First-principles data

HSE06 ΔSCF gives an O atom (bonded to 2 Si at 1.61 to 1.62 Å with an angle of 156°; 4.1 Å from the defect's centre; 0.3 Å into the amorphous SiO2 from the interface) at a Si vacancy with added 3 H (charge +1; 3.3 Å into the Si from the interface) in a stack of atomistic model 3 of SiO2 on the (001) surface of silicon (remark: atoms' shifts narrowly missed their lab check; one small model of the interface) an O 1s CLS vs. mean BE inside defect-free a-SiO2 of -0.75 eV.
HSE06 ΔSCF on r2SCAN geometries gives an O atom (neighbours Ga at 1.86 Å (which has 4 O), Ga at 1.90 Å (5 O), In at 2.07 Å (5 O); 3.8 Å from the defect) at an O vacancy (charge 0; the missing O was bonded to 1 In and 2 Ga; nearest metals Ga at 1.7 Å, In at 1.8 Å, Ga at 2.4 Å, Ga at 3.4 Å and Ga at 3.4 Å) in amorphous In-Ga-O with In:Ga = 1:2 (remark: not checked against measurements; a learned potential made the glass; it may ionize in a larger cell) a ΔBE(O 1s) relative to the O mean in the defect-free film of 0.29 eV.
r2SCAN ΔSCF on r2SCAN+rVV10 geometries predicts that an O atom (in Cl3HOW; bonded to H and W; accepting an H bond from O) of the adsorbed product of the step O-WCl4* + H2O → O-WCl3(OH)* + HCl (earlier: WCl5 binds at O-H and loses Cl as HCl) on hydroxylated α-Al2O3(0001), with 15.3 bridging OH per nm² (coverage 0.73 per nm²) (remark: not checked against measurements; the product may have lower forms) has an O 1s binding energy shift relative to O bonded to 2 H in gas-phase H2O of -4.38 eV, an O 1s XPS shift due to initial-state effects, relative to O with 2 bonded H neighbors in H2O vapor of -0.94 eV and a screening contribution to the O 1s binding energy shift with respect to O bound to 2 H atoms in gaseous H2O of -3.44 eV.
HSE06 ΔSCF on r2SCAN+rVV10 geometries predicts that an O atom (in C10H14IrO4; bonded to C and Ir; one of 3 alike) of the adsorbed product of the step O-H* + Ir(acac)3 → O-Ir(acac)2* + Hacac on HfO2(-111) (monoclinic, hydroxylated, 2.3 terminal OH nm⁻² + 2.3 bridging OH nm⁻²) (adsorbed at a surface density of 0.76 × 10¹⁴ per cm²) (remark: not checked against measurements; the product may have lower forms) has a core-level O 1s binding-energy shift (relative to O bonded to C and Ir in gaseous Ir(acac)3) of 0.33 eV.
PBEsol ΔSCF on HSE06 geometries predicts that an O atom (bonded to 2 Si at 1.62 Å with an angle of 165°; 5.5 Å from the defect's centre; 4.3 Å into the amorphous SiO2 from the interface) at an O vacancy (charge 0; 1.3 Å into the amorphous SiO2 from the interface) in a stack of β-phase Ga2O3(-201) with an amorphous SiO2 overlayer (remark: atoms' shifts narrowly missed their lab check; one small model of the interface; includes this model's interface dipole) has an O 1s binding-energy shift (ΔEB) with respect to the average line in the β-Ga2O3 without the defect of 1.26 eV, an initial-state part of the O 1s shift (relative to the mean line inside the β-Ga2O3 without the defect) of -0.16 eV and a final-state (screening) part of the O 1s shift (relative to the mean line inside the β-Ga2O3 without the defect) of 1.42 eV.
HSE06 ΔSCF on r2SCAN geometries predicts that the H-Sr pair (H(i)–Sr(Hf)) in ZrHfO4 (Pc) (polar orthorhombic phase, Hf and Zr in alternate (001) planes, charge -3, atom: O with 2 Zr at 2.04 to 2.23 Å, 1 Hf at 2.12 Å, 1 Sr at 2.36 Å and 2 O at 2.38 to 2.39 Å, 2.3 Å from the defect) (remark: such values missed their lab check) has an O 1s XPS chemical shift vs. the equivalent site in the defect-free crystal of -0.64 eV and an O 1s core-level binding energy shift relative to the average over O sites in the perfect crystal of -0.88 eV.
LAK ΔSCF on r2SCAN geometries gives an O atom (neighbours Zn at 2.03 Å (which has 5 O), In at 2.08 Å (6 O), Zn at 2.08 Å (4 O), In at 2.10 Å (4 O); 3.17 Å from the defect) at an O vacancy holding one H (charge -1; as H on metal; the missing O was bonded to 1 In, 1 Ga and 1 Zn; nearest metals Ga at 1.5 Å, In at 1.9 Å, Zn at 2.4 Å, Ga at 3.4 Å and Ga at 3.6 Å) in amorphous mixed oxide of indium, gallium and zinc in the atomic proportions 2:1:1 (remark: not checked against measurements; a learned potential made the glass; it may ionize in a larger cell; metals trap two of the electrons, and in HSE06 such forms are almost never as stable as charge +1; without the cell's charged background, about 0.2 eV higher per unit of positive charge) a ΔBE(O 1s) relative to the O mean in the defect-free film of 0.15 eV.
r2SCAN ΔSCF on HSE06 geometries predicts that an O atom (bonded to 1 Si at 1.61 Å and 2 Hf at 2.15 to 2.32 Å; 3.3 Å from the defect's centre; 0.4 Å into the amorphous HfO2 from the SiO2/HfO2 interface nearest the channel's lower face) at Si on Hf's site (charge 0; 1.9 Å into the amorphous HfO2 from the SiO2/HfO2 interface nearest the channel's lower face) in a stack of Si(001)/SiO2/HfO2 stack (remark: atoms' shifts narrowly missed their lab check; one small model of the interface; includes a wider rearrangement of the stack) has an EB(O 1s, with defect) − EB(O 1s, same atom without defect) of -0.80 eV.
PBEsol ΔSCF on HSE06 geometries gives an O atom (bonded to 4 Hf at 2.08 to 2.25 Å; 2.6 Å from the defect's centre; 5.1 Å into the monoclinic HfO2 from the interface) at an O vacancy (charge -2; 5.9 Å into the monoclinic HfO2 from the interface) in a stack of m-HfO2(001)/a-SiO2 heterostructure (remark: atoms' shifts narrowly missed their lab check; one small model of the interface) an EB(O 1s, with defect) − EB(O 1s, same atom without defect) of -0.27 eV, an initial-state component of the O 1s CLS vs. the same atom in the defect-free cell of -0.14 eV and a final-state term of ΔEB(O 1s) relative to the same atom in the defect-free model of -0.13 eV.
r2SCAN ΔSCF on HSE06+D3(BJ) geometries predicts that an O atom (bonded to 1 H at 0.96 Å and 2 Hf at 2.10 to 2.16 Å; bonded to the added H; 1.1 Å into the amorphous HfO2 from the interface) at Cl on S's site with added H (charge 0; spin moment 2 μB; 0.5 Å into the monolayer MoS2 from the interface) in a stack of amorphous HfO2 on monolayer MoS2 (remark: atoms' shifts narrowly missed their lab check; one small model of the interface; the mean of any spin-split line) has an EB(O 1s, with defect) − EB(O 1s, same atom without defect) of 2.65 eV.
r2SCAN ΔSCF predicts that an O atom (neighbours Ga at 1.82 Å (which has 4 O), Ga at 1.89 Å (5 O), Ga at 1.94 Å (5 O); 3.33 Å from the defect) at interstitial H (charge -1; as H on metal; nearest metals Zn at 1.7 Å, Ga at 1.7 Å, Ga at 2.6 Å, Ga at 2.6 Å and Ga at 3.3 Å) in amorphous Ga-Zn-O with Ga:Zn = 5:1 (remark: not checked against measurements; a learned potential made the glass; usually not the lowest form at this charge; without the cell's charged background, about 0.2 eV higher per unit of positive charge) has a ΔBE(O 1s) relative to the O mean in the defect-free film of -0.46 eV.
HSE06 ΔSCF on HSE06+D3(BJ) geometries predicts that an O atom (bonded to 4 Hf at 2.12 to 2.26 Å; 2.4 Å from the defect's centre; 6.5 Å into the amorphous HfO2 from the interface) at an O vacancy (charge 0; 4.2 Å into the amorphous HfO2 from the interface) in a stack of single-layer WSe2 with an amorphous HfO2 overlayer (remark: atoms' shifts narrowly missed their lab check; one small model of the interface) has an EB(O 1s, with defect) − EB(O 1s, same atom without defect) of 0.24 eV.
HSE06 ΔSCF on r2SCAN+rVV10 geometries gives an O atom (bonded to C, and to In of the surface; accepting an H bond from O) of intact adsorbed hexafluoroacetylacetone (enol) on clean (111) facet of bixbyite-structured In2O3 (adsorbed at a surface density of 0.56 × 10¹⁴ per cm²) (remark: not checked against measurements) an O 1s binding energy shift with respect to O bonded to C in Hhfac vapor of -2.24 eV.
LAK ΔSCF on r2SCAN geometries gives an O atom (neighbours Ga at 1.82 Å (which has 4 O), Ga at 1.84 Å (4 O), In at 2.24 Å (6 O); 1.98 Å from the defect) at an O vacancy (charge +2; the missing O was bonded to 1 In and 2 Ga; nearest metals Ga at 2.2 Å, Ga at 2.3 Å, In at 2.5 Å, Ga at 2.8 Å and Ga at 3.6 Å) in amorphous In-Ga-O with In:Ga = 1:1 (remark: not checked against measurements; a learned potential made the glass; without the cell's charged background, about 0.2 eV higher per unit of positive charge) a ΔBE(O 1s) relative to the O mean in the defect-free film of 1.26 eV.
r2SCAN ΔSCF on r2SCAN+rVV10 geometries gives a surface O atom (bonded to H and 3 La; donating an H bond to Cl; 0.4 Å above the adsorbate-free surface's top heavy atom) beside reacted HCl (split into Cl (on La) and H (on O)) on bare hexagonal La2O3(0001) surface (adsorbed at a surface density of 0.83 × 10¹⁴ per cm²) (remark: its lab check passed, but had no case like this; the substrate's O line converged slowly; other products may be lower; a little less sure, as it converged slowly) an EB(O 1s) − EB(substrate O 1s) of 2.54 eV and a ΔBE_final(O 1s) vs. substrate peak of 1.28 eV.
r2SCAN ΔSCF on r2SCAN+rVV10 geometries predicts that an O atom (bonded to O, and to Si of the surface; O-O 1.51 Å, O-surface Si 1.66 Å) of intact adsorbed O2 on Cl:Si0.5Ge0.5(100)-(2×1) with both atoms of every dimer singly Cl-terminated (adsorbed at a surface density of 0.82 × 10¹⁴ per cm²) (remark: not checked against measurements; one random arrangement of the alloy; at best metastable, as a reacted form is lower; a bond of the surface opens; less sure, as electrons probably drifted into a level that the hole pulls down) has an O 1s binding energy shift relative to O bonded to 2 H in gas-phase H2O of -2.28 eV and a screening contribution to the O 1s binding energy shift with respect to O bound to 2 H atoms in gaseous H2O of -5.26 eV.
r2SCAN ΔSCF on HSE06 geometries gives an O atom (bonded to 2 Ge at 1.74 to 1.77 Å with an angle of 129°; 4.2 Å from the defect's centre; at the interface) at a Ge dangling bond (backed by three Ge) (charge -1; 1.1 Å into the Ge from the interface) in a stack of GeO2 on Ge(001) (remark: atoms' shifts narrowly missed their lab check; one small model of the interface) an O 1s CLS vs. mean BE inside defect-free a-GeO2 of -0.97 eV.
LAK ΔSCF on r2SCAN geometries gives an O atom (neighbours Ga at 1.83 Å (which has 3 O), Ga at 1.85 Å (4 O), Ga at 1.87 Å (5 O); 2.45 Å from the defect) at interstitial H (charge -1; as H on metal; nearest metals Ga at 1.6 Å, Ga at 2.3 Å, Ga at 2.5 Å, Ga at 2.7 Å and Ga at 3.0 Å) in amorphous In-Ga-Zn oxide (In:Ga:Zn = 2:3:1) (remark: not checked against measurements; a learned potential made the glass; usually not the lowest form at this charge; without the cell's charged background, about 0.2 eV higher per unit of positive charge) a ΔBE(O 1s) relative to the O mean in the defect-free film of -0.11 eV.
HSE06 ΔSCF on r2SCAN+rVV10 geometries gives an O atom (bonded to C, and to Ga of the surface) of intact adsorbed HCOOH on bare GaAs(110) (coverage 0.74 per nm²) (remark: not checked against measurements; less sure, as electrons probably drifted into a level that the hole pulls down) an O 1s binding energy minus that of O bonded to C in gaseous HCOOH of -0.91 eV.
HSE06 ΔSCF predicts that an O atom (bonded to 1 H at 0.97 Å and 1 Sn at 1.96 Å with an angle of 109°; bonded to the added H and Sn; 1.1 Å into the amorphous InGaZnO4 from the interface) at Sn on Ga's site with added H (charge +2; 1.1 Å into the amorphous InGaZnO4 from the interface) in a stack of bilayer of a-Al2O3 on top of a-InGaZnO4 (remark: atoms' shifts narrowly missed their lab check; one small model of the interface; includes a wider rearrangement of the stack) has an O 1s CLS vs. mean BE inside defect-free a-InGaZnO4 of 1.80 eV.
r2SCAN ΔSCF on r2SCAN+rVV10 geometries predicts that an O atom (in CO; bonded to C) of reacted Mo(CO)6 (split into C5MoO5 (on O) and CO (on W)) on p(2×1)-O/W(110) (0.5 ML, threefold hollow) (adsorbed at a surface density of 0.88 × 10¹⁴ per cm²) (remark: not checked against measurements; other products may be lower) has an O 1s XPS chemical shift (work function of the adsorbate-free surface added) from O bound to C in gas-phase molybdenum hexacarbonyl of -3.53 eV, an initial-state part of the O 1s shift (relative to O bonded to C in gaseous hexacarbonylmolybdenum, after adding the adsorbate-free surface's work function) of -0.55 eV and a final-state (screening) part of the O 1s shift (relative to O bonded to C in gaseous hexacarbonylmolybdenum, after adding the adsorbate-free surface's work function) of -2.98 eV.
HSE06 ΔSCF on r2SCAN geometries gives an O atom (of a hydroxyl; neighbours In at 2.13 Å (which has 5 O), In at 2.16 Å (5 O); H at 0.983 Å; 0.98 Å from the defect) at interstitial H (charge -1; as a hydroxyl; nearest metals In at 2.4 Å, In at 2.7 Å, In at 2.7 Å, In at 3.0 Å and Ga at 3.2 Å) in amorphous mixed oxide of indium, gallium and zinc in the atomic proportions 3:1:1 (remark: a learned potential made the glass; the structure isn't a minimum in HSE06; it may ionize in a larger cell; metals trap two of the electrons, and in HSE06 such forms are almost never as stable as charge +1; without the cell's charged background, about 0.2 eV higher per unit of positive charge) a ΔBE(O 1s) relative to the O mean in the defect-free film of 1.25 eV.
r2SCAN ΔSCF on HSE06 geometries predicts that an O atom (bonded to 1 Al at 1.75 Å and 1 Zr at 1.94 Å with an angle of 177°; 1.5 Å from the defect's centre; 0.4 Å into the amorphous Al2O3 from the interface) at an O vacancy (charge +2; 0.5 Å into the amorphous Al2O3 from the interface) in a stack of bilayer of a-ZrO2 on top of a-Al2O3 (remark: atoms' shifts narrowly missed their lab check; one small model of the interface; includes a wider rearrangement of the stack; not converged with the cell's size) has an EB(O 1s, with defect) − EB(O 1s, same atom without defect) of -0.01 eV.
LAK ΔSCF on r2SCAN geometries gives an O atom (bonded to 4 Hf at 2.12 to 2.21 Å; 2.6 Å from the defect's centre; 4.2 Å into the monoclinic HfO2(010) from the electrode's outer plane) at N on O's site (4.5 Å into the monoclinic HfO2(010) from the electrode's outer plane) in a stack of monoclinic HfO2(010) sandwiched between Mo(110) electrodes with 5.6 additional O atoms/nm² (remark: atoms' shifts narrowly missed their lab check; one small model of the interface; the shift's zero is unsure by a few tenths of an eV) a BE(O 1s) − mean BE(O 1s in defect-free monoclinic HfO2(010), 3–5.5 Å from the metal) of 0.09 eV.
HSE06 ΔSCF on r2SCAN geometries predicts that an O atom (neighbours Ga at 1.83 Å (which has 4 O), Zn at 1.90 Å (4 O), Zn at 2.08 Å (4 O); 2.6 Å from the defect) at an O vacancy with one H 2.5 Å away (charge -1; as H on metal; the missing O was bonded to 1 Ga and 2 Zn; the metals nearest to the vacant site are Zn at 1.3 Å, Ga at 1.7 Å, Ga at 2.8 Å, Zn at 2.9 Å and Zn at 3.4 Å) in amorphous mixed oxide of indium, gallium and zinc in the atomic proportions 1:3:6 (remark: not checked against measurements; a learned potential made the glass; metals trap two of the electrons, and in HSE06 such forms are almost never as stable as charge +1; without the cell's charged background, about 0.2 eV higher per unit of positive charge) has a ΔBE(O 1s) relative to the O mean in the defect-free film of -0.53 eV.
r2SCAN ΔSCF on HSE06 geometries predicts that an O atom (bonded to 2 Si at 1.61 to 1.62 Å with an angle of 131°; 2.6 Å from the defect's centre; 5.3 Å into the amorphous SiO2 from the interface) at an O dangling bond (backed by one Si) with F in place of the O (charge 0; 5.8 Å into the amorphous SiO2 from the interface) in a stack of SiO2/strained-Si0.75Ge0.25(110) (in-plane lattice constant of Si) (remark: atoms' shifts narrowly missed their lab check; one small model of the interface) has an EB(O 1s, with defect) − EB(O 1s, same atom without defect) of 0.27 eV.
HSE06 ΔSCF on r2SCAN geometries gives an O atom (neighbours Zn at 1.95 Å (which has 4 O), In at 2.09 Å (6 O), Zn at 2.18 Å (5 O), In at 2.19 Å (5 O)) in amorphous In-Zn-O with In:Zn = 1:2 (pristine, quenched model 4) (remark: not checked against measurements; a learned potential made the glass) a ΔBE(O 1s) relative to the O mean in the defect-free film of -0.47 eV.
PBEsol ΔSCF on HSE06 geometries predicts that an added O atom (bonded to 2 Si at 1.61 to 1.63 Å with an angle of 123°; 0.5 Å into the amorphous Si3N4 from the interface) at interstitial O (charge 0; 0.5 Å into the amorphous Si3N4 from the interface) in a stack of SiO2 on Si3N4 (remark: atoms' shifts narrowly missed their lab check; one small model of the interface; includes this model's interface dipole) has an O 1s CLS vs. mean BE inside defect-free a-SiO2 of -0.74 eV, an initial-state O 1s CLS vs. the mean line of the defect-free a-SiO2 interior of -0.27 eV and an O 1s final-state shift, referenced to the mean peak position in the interior of the pristine amorphous SiO2 of -0.47 eV.
r2SCAN ΔSCF predicts that an O atom (bonded to 2 Mo at 1.97 to 2.08 Å and 1 La at 2.21 Å; bonded to the added La; 1.3 Å outside the electrode's outer plane) at La on Mo's site (1.6 Å into the amorphous SiO2 from the electrode's outer plane) in a stack of Mo(110)/a-SiO2/Mo(110) MIM structure with 1.8 added oxygen atoms per nm² (remark: atoms' shifts narrowly missed their lab check; one small model of the interface; the stack has a lower, rebuilt form; includes a wider rearrangement of the stack; atoms move off their sites) has an EB(O 1s, with defect) − EB(O 1s, same atom without defect) of -0.13 eV.
HSE06 ΔSCF on r2SCAN geometries gives an O atom (neighbours In at 2.03 Å (which has 5 O), In at 2.12 Å (5 O), In at 2.16 Å (5 O); 2.71 Å from the defect) at an O vacancy holding one H (charge +1; as H on metal; the missing O was bonded to 3 In; nearest metals In at 2.1 Å, In at 2.3 Å, In at 2.5 Å, In at 3.1 Å and In at 3.2 Å) in amorphous mixed oxide of indium, gallium and zinc in the atomic proportions 4:1:1 (remark: not checked against measurements; a learned potential made the glass; without the cell's charged background, about 0.2 eV higher per unit of positive charge) a ΔBE(O 1s) relative to the O mean in the defect-free film of -0.47 eV.
r2SCAN ΔSCF gives an O atom (neighbours Zn at 1.95 Å (which has 3 O), In at 2.10 Å (5 O), In at 2.28 Å (6 O), In at 2.32 Å (5 O); 2.02 Å from the defect) at an O vacancy holding one H (charge +1; as H on metal; the missing O was bonded to 2 In and 2 Zn; nearest metals Zn at 1.9 Å, Zn at 2.0 Å, In at 2.2 Å, In at 2.4 Å and Ga at 3.3 Å) in amorphous mixed oxide of indium, gallium and zinc in the atomic proportions 5:1:3 (remark: not checked against measurements; a learned potential made the glass; without the cell's charged background, about 0.2 eV higher per unit of positive charge) a ΔBE(O 1s) relative to the O mean in the defect-free film of -0.06 eV.
r2SCAN ΔSCF gives an O atom (of a hydroxyl; neighbours Ga at 1.87 Å (which has 4 O), Ga at 2.15 Å (5 O), In at 2.34 Å (6 O); H at 0.995 Å; 1.0 Å from the defect) at interstitial H (charge +1; as a hydroxyl; nearest metals Ga at 2.2 Å, Zn at 2.4 Å, Ga at 2.7 Å, In at 2.8 Å and In at 2.9 Å) in amorphous In-Ga-Zn oxide (In:Ga:Zn = 1:4:1) (remark: a learned potential made the glass; without the cell's charged background, about 0.2 eV higher per unit of positive charge) a ΔBE(O 1s) relative to the O mean in the defect-free film of 1.62 eV.